DFT results

| compound | symmetry | case | method | ionization energy [eV] | experimental value |
|---|---|---|---|---|---|
| SnO2 | Pnma | (001) surface, 11.3 Å film | PBEsol+D3 | 8.13 | SnO2 (P42/mnm): ionisation energy 8.6 eV |
| orthorhombic HgZn₄S₄Se | Imm2 | (010) surface, film 7.8 angstroms in thickness | PBEsol+D3(BJ) | 5.53 | - |
| trigonal CdZn₃Se₃Te | P3m1 | (112̄0) surface, film 10.3 angstroms in thickness | PBEsol | 5.27 | - |
| trigonal LaRuSbO₆ | P312 | (112̄0) surface, film 7.9 angstroms in thickness | HSE06 | 6.35 | - |